Computed values

a mean-field microkinetic model on r2SCAN+rVV10//rev-vdW-DF2 (worse than guessing on published processes) predicts that thermal ALD of Rh on Rh(100) from Rh(acac)(cod), then H2O (doses: 10 Pa for 2 s then 100 Pa for 10 s, with 5 s purges, acac: acetylacetonate, cod: 1,5-cyclooctadiene) (remark: this model missed its lab check; the model has no sink for the precursor's carbon, so any that stays limits growth; saturation is unsure, as dense layers rebuild the surface; no growth of Rh, with solid C favoured; that may be false, as this functional puts deposition too far uphill) has a net growth per cycle (GPC) of Rh at 100 °C of 0.00 atoms/nm².